Nb4VRh5 [#123], (001) in-plane biaxial strain of +1.5% by BEEF-vdW => electronic DOS in a window of about ±0.2 eV centered on the Fermi energy 0.962 states/eV per atom
MgY2Ni4Ge3 [#115] by PBEsol => electronic DOS in a window of about ±0.2 eV centered on the Fermi energy 0.641 states/eV per atom
Ca2Ni3CuGaSi [#156] by r2SCAN => electronic DOS in a window of about ±0.2 eV centered on the Fermi energy 0.488 states/eV per atom, G_H 39.04 GPa, Hill Young's modulus E_H 100.4 GPa, elastic stiffness constant C11 197.6 GPa, elastic stiffness constant C12 71.60 GPa, elastic stiffness constant C13 24.46 GPa
MnPt7 [#65] by r2SCAN => electronic DOS in a window of about ±0.2 eV centered on the Fermi energy 1.010 states/eV per atom, spin polarization near E_F 13.20 %, largest single-site spin moment (m_max) 4.027 μB
Cd3ZnS3Se [#123] by MS2 => electronic DOS in a window of about ±0.2 eV centered on the Fermi energy 0.153 states/eV per atom
Mn2S3 [#167] by LDA => electronic DOS in a window of about ±0.2 eV centered on the Fermi energy 0.689 states/eV per atom, largest single-site spin moment (m_max) 1.888 μB
MgTiAg4 [#65], +1.5% strain along [100], no Poisson relaxation by PBEsol => electronic DOS in a window of about ±0.2 eV centered on the Fermi energy 0.495 states/eV per atom, total energy per atom referenced to zero strain 2.504 meV per atom, applied uniaxial stress (σ > 0 for tension) 3.009 GPa
ZrPdAuTl [#216] by PBEsol => electronic DOS in a window of about ±0.2 eV centered on the Fermi energy 0.416 states/eV per atom, mean Fermi speed 6.106 10⁵ m/s, G_H 19.16 GPa, Hill Young's modulus E_H 55.06 GPa, elastic stiffness constant C11 146.5 GPa, elastic stiffness constant C12 145.2 GPa
Na2AgAuSe2 [#187] by LDA => electronic DOS in a window of about ±0.2 eV centered on the Fermi energy 0.038 states/eV per atom
Ta3B2 [#127] by PBEsol => electronic DOS in a window of about ±0.2 eV centered on the Fermi energy 0.263 states/eV per atom
Zr2CoNi [#38] by vdW-DF3-opt1 => electronic DOS in a window of about ±0.2 eV centered on the Fermi energy 0.844 states/eV per atom, mean Fermi speed 3.033 10⁵ m/s
HfSnS3Se [#8] by LDA => electronic DOS in a window of about ±0.2 eV centered on the Fermi energy 0.182 states/eV per atom